Calculated properties

formula; system; functional; remark; angle between the outgoing direction of the reflected Ar and the surface normal [deg]; angle through which the reflected Ar projectile is deflected from its original direction [deg]
adsorbate-free Mo(110); one impact of a neutral 50 eV Ar atom, incident at 75° from the normal, on a line that passes 1.83 Å from Mo at the top and 1.43 Å from Mo at the top, slab at 0 K; r2SCAN molecular dynamics; one trajectory, not a mean; 74; 31